[rev-vdW-DF2] clean Si(001)-(2×1) surface, band of the scissor of PH2 bonded to Ge (one mode per cell) at the reacting site after the step PH3(g) → PH2* + H* (at the two atoms of one dimer (bare Ge and bare Ge)), 2.4 nm² cell (remark: not checked against measurements; the product may have lower forms): per-cell infrared absorption intensity for light polarized normal to the surface = 0.7 km/mol
[PBEsol] α-cristobalite SiO2(101) with 4.9 single silanols per nm², band of the O-H stretch of hydrogen-bonded OH bonded to Si (the 2nd highest in wavenumber of 3 such; one mode per cell) at the reacting site after the step O-H* + Si(nPr)(OMe)3 → O-Si(nPr)(OMe)2* + MeOH, 1.6 nm² cell (remark: not checked against measurements; the product may have lower forms): per-cell infrared absorption intensity for light polarized normal to the surface = 200 km/mol
[PBEsol] Ge(001)-(2×1) surface terminated with hydrogen except at the reaction site, band of the rock of SiH3 bonded to Ge (4 modes per cell) at the reacting site after the step Si2H6(g) → SiH3* + SiH3* (at the two atoms of one dimer (bare Ge and bare Ge)), 2.6 nm² cell (remark: not checked against measurements; the product may have lower forms): per-cell infrared absorption intensity for light polarized normal to the surface = 0.5 km/mol
[PBEsol] AlN(10-10) with all Al on-top sites singly occupied by NH2 and all N on-top sites by H, band of the antisymmetric deformation of CH3 bonded to N (mixed with the antisymmetric deformation of CH3 bonded to C; scissor of CH2 bonded to C and N; 7 modes per cell) at the reacting site after the step N-H* + Hf(NEtMe)4 → N-Hf(NEtMe)3* + HNEtMe, 0.9 nm² cell (remark: not checked against measurements; the product may have lower forms): per-cell infrared absorption intensity for light polarized normal to the surface = 4.8 km/mol
[PBEsol] OH-terminated α-Al2O3(0001) with 15.3 bridging OH nm⁻², band of the bend of OH bonded to two Al (the highest in wavenumber of 4 such; 6 modes per cell) at the reacting site before the step O-H* + O-MoF5* → (O)2MoF4* + HF (earlier: MoF6 binds at O-H and loses F as HF), 1.4 nm² cell (remark: not checked against measurements): per-cell infrared absorption intensity for light polarized normal to the surface = 65 km/mol
[PBEsol] β-Si3N4(0001) with 6.0 NH2 and 6.0 NH per nm², band of the rock of CH3 bonded to N (mixed with the antisymmetric N-C stretch of CH3 bonded to N; the 2nd highest in wavenumber of 4 such; 3 modes per cell) at the reacting site after the step N-H* + HfCp(NMe2)3 → N-Hf(C5H5)(NMe2)2* + HNMe2, 1.5 nm² cell (remark: not checked against measurements; the product may have lower forms): per-cell infrared absorption intensity for light polarized normal to the surface = 2.6 km/mol
[r²SCAN+rVV10] clean Si0.75Ge0.25(001)-2×1, band of the umbrella of SiH3 bonded to Si (one mode per cell) at the reacting site after the step SiH4(g) → SiH3* + H* (at the two atoms of one dimer (bare Si and bare Si)), 2.4 nm² cell (remark: not checked against measurements; this method's intensities are noisy on Si and Ge, and weak ones by twofold or more; the product may have lower forms): per-cell infrared absorption intensity for light polarized normal to the surface = 120 km/mol
[rev-vdW-DF2] hydroxylated m-HfO2(-111) with 2.3 terminal and 2.3 bridging OH groups per nm², band of the bend of CH bonded to two C (mixed with the skeletal bend at CH bonded to two C; skeletal bend at C bonded to two C and N; the 9th highest in wavenumber of 9 such; one mode per cell) at the reacting site after the step OH* + aniline → NHPh* + H2O, 1.3 nm² cell (remark: not checked against measurements; the product may have lower forms): per-cell infrared absorption intensity for light polarized normal to the surface = 3.9 km/mol